| compound | symmetry | case | method | electron affinity [eV] |
|---|---|---|---|---|
| Cu2CdGeSSe3 | Cm | (010) surface, 8.0 Å film | BEEF-vdW | 4.63 |
| SrV2O6 | C2/m | (010) surface, 7.3 Å film | r²SCAN | 3.59 |